DFT results

| formula | space group | method | result | expt. |
|---|---|---|---|---|
| Y3Ag4MnS8 | C2/m | r2SCAN shifted to the HSE06 gap | zero-frequency electronic refractive index 2.98; electronic dielectric constant 8.87; optical constant n at 589 nm 2.66; optical anisotropy Δn in the long-wavelength limit 0.379; Δn(589 nm) 0.566; energy at which direct absorption first reaches 1 per micrometre 0.90 eV | - |
| Li2CaHfF8 | I-4 | r2SCAN shifted to the HSE06 gap | zero-frequency electronic refractive index 1.48; electronic dielectric constant 2.21; optical constant n at 589 nm 1.49; optical anisotropy Δn in the long-wavelength limit 0.008; Δn(589 nm) 0.009; Abbe number 110 | - |
| LiPmS2 | R-3m | r2SCAN shifted to the HSE06 gap | zero-frequency electronic refractive index 2.35; electronic dielectric constant 5.50; optical constant n at 589 nm 2.48; optical anisotropy Δn in the long-wavelength limit 0.099; Δn(589 nm) 0.118; Abbe number 13 | - |
| In3TeCl7 | Cm | r2SCAN+rVV10 shifted to the HSE06 gap | zero-frequency electronic refractive index 2.02; electronic dielectric constant 4.09; optical constant n at 589 nm 2.11; optical anisotropy Δn in the long-wavelength limit 0.013; Δn(589 nm) 0.020; Abbe number 13 | - |
| GeSb2Te4 | Pbam | r2SCAN shifted to the HSE06 gap+SOC | zero-frequency electronic refractive index 4.31; electronic dielectric constant 18.6; optical constant n at 589 nm 4.42; optical anisotropy Δn in the long-wavelength limit 0.435; Δn(589 nm) 0.196; energy at which direct absorption first reaches 1 per micrometre 0.92 eV | GeSb2Te4 (rock salt, Fm-3m): refractive index 3.6 (film, at 650 nm) |
| Ba2CrSnO6 | I4/mmm | r2SCAN+U shifted to the HSE06 gap | zero-frequency electronic refractive index 2.20; electronic dielectric constant 4.83; optical constant n at 589 nm 2.32; energy at which direct absorption first reaches 1 per micrometre 2.66 eV; calculated excess of the optical onset over the energy gap 0.52 eV; energy at which direct absorption first reaches 10 per micrometre 2.98 eV | - |
| K2Li(SCN)3 | Pna21 | r2SCAN shifted to the HSE06 gap | zero-frequency electronic refractive index 1.76; electronic dielectric constant 3.08; optical constant n at 589 nm 1.80; optical anisotropy Δn in the long-wavelength limit 0.044; Δn(589 nm) 0.049; Abbe number 27 | - |
| AuInS2 | R-3m | r2SCAN shifted to the HSE06 gap | zero-frequency electronic refractive index 2.57; electronic dielectric constant 6.62; optical constant n at 589 nm 2.77; optical anisotropy Δn in the long-wavelength limit 0.340; Δn(589 nm) 0.359; energy at which direct absorption first reaches 1 per micrometre 2.67 eV | - |
| Cs2BiPaO6 | Fm-3m | r2SCAN shifted to the HSE06 gap | zero-frequency electronic refractive index 2.26; electronic dielectric constant 5.12; optical constant n at 589 nm 2.45; energy at which direct absorption first reaches 1 per micrometre 2.54 eV; calculated excess of the optical onset over the energy gap 0.35 eV; energy at which direct absorption first reaches 10 per micrometre 2.80 eV | - |
| K3CeTm3S8 | R-3m | r2SCAN+rVV10 shifted to the HSE06 gap | zero-frequency electronic refractive index 2.16; electronic dielectric constant 4.67; optical constant n at 589 nm 2.29; optical anisotropy Δn in the long-wavelength limit 0.173; Δn(589 nm) 0.243; energy at which direct absorption first reaches 1 per micrometre 2.89 eV | - |
| α-LiMgP | - | r2SCAN shifted to the HSE06 gap | zero-frequency electronic refractive index 2.53; electronic dielectric constant 6.41; optical constant n at 589 nm 2.72; energy at which direct absorption first reaches 1 per micrometre 3.32 eV; calculated excess of the optical onset over the energy gap 1.16 eV; energy at which direct absorption first reaches 10 per micrometre 3.78 eV | - |
| KBe4P3 | P4/mmm | r2SCAN shifted to the HSE06 gap | zero-frequency electronic refractive index 2.77; electronic dielectric constant 7.70; optical constant n at 589 nm 2.91; optical anisotropy Δn in the long-wavelength limit 0.111; Δn(589 nm) 0.009; energy at which direct absorption first reaches 1 per micrometre 1.65 eV | - |